Cu_6 on Ge(100)-(2×1) fully terminated by H at one H per dimer atom, most favorable adsorption geometry found, cluster unreacted with the surface | DFT (PBEsol) (remark: the same calculation in r2SCAN+rVV10 missed its lab check; a larger cell may hold a lower, longer shape; rests on an intact structure that is metastable against reacting with the surface) | E_form per atom (vs. bulk metal) 1.12 eV | cohesive energy per atom of the adsorbed cluster, including its bonding to the surface, vs. free atoms (positive = bound) 2.96 eV | energy to split into supported clusters of 4 and 2 atoms 1.46 eV | energy to split into supported clusters of 3 and 3 atoms 1.60 eV